Computed values

Within vdW-DF-cx, SrAg2GaSn in I4mm is found to have a calculated VBM–CBM gap of 0.00 eV.
Within SevenNet-0 (machine-learned potential), CuInSi<sub>2</sub>O<sub>6</sub> in R32, no. 155 is found to have a bulk modulus of 195 GPa.
Within revTPSS, ordered Ba<sub>0.5</sub>Sr<sub>0.5</sub>Cl<sub>2</sub> in P4/mmm, no. 123 is found to have a calculated VBM–CBM gap of 5.52 eV.
Within DFT (PBEsol), Al<sub>5</sub>As<sub>3</sub>Se<sub>3</sub> in Pmm2, no. 25 (remark: doubtful) is found to have a static relative permittivity of 10.3.
Within DFT-LDA, NiAu<sub>4</sub>Ag intermetallic in P4/mmm, no. 123 is found to have a formation energy per atom of 0.00 eV atom⁻¹.
Within r2SCAN meta-GGA, Cu<sub>10</sub>InSn intermetallic in C2/m, no. 12 (-0.8% (010) biaxial strain) is found to have a longest center-to-vertex distance in the Sn coordination polyhedron of 2.731 angstrom and an out-of-plane strain normal to (010) of 0.908 %.
Al<sub>4</sub>S<sub>2</sub>Te<sub>3</sub>Se in P1, no. 1 was studied in SCAN+rVV10, where its formation energy per atom equals -0.80 eV atom⁻¹.
Within SevenNet-0 (machine-learned potential), MgSnPAs in Cc, no. 9 is found to have a cell volume per atom of 26.9 Å³/atom.
Within r2SCAN+SOC, ordered Zr<sub>0.5</sub>Ti<sub>0.5</sub>Si in P2<sub>1</sub>/m, no. 11 is found to have a cell volume per atom of 16.3 Å³/atom.
InGa<sub>2</sub>AlAs<sub>4</sub> (indium gallium aluminum arsenide) in Pmm2, no. 25 (+2.4% biaxial strain parallel to (100), zero out-of-plane strain) was studied in HSE06 hybrid DFT (remark: without LO-TO splitting), where its highest Γ-point phonon frequency equals 359 cm^-1.
NaCuZnSnSe<sub>4</sub> in I-4, no. 82 was studied in HISS, where its calculated VBM–CBM gap equals 1.86 eV.
Within DFT (PBEsol), ZnHgSeTe in P3m1, no. 156 is found to have a cell volume per atom of 28.3 Å³/atom.
Within EAM (force field), TaW3 in P2/m is found to have a bulk modulus of 278 GPa.
Within r2SCAN+rVV10, Mg<sub>4</sub>ScAg intermetallic in P4/mmm, no. 123 is found to have a calculated VBM–CBM gap of 0.00 eV.
Within PET-OMat-S (machine-learned potential), In4GaAl3P8 in P-4m2 is found to have a formation energy per atom of -0.39 eV atom⁻¹.
Within rMS-RPBEl, BaMg<sub>2</sub>O<sub>3</sub> (barium magnesium oxide) in Immm, no. 71 (4 GPa) is found to have a calculated minimum direct energy gap of 3.760 eV.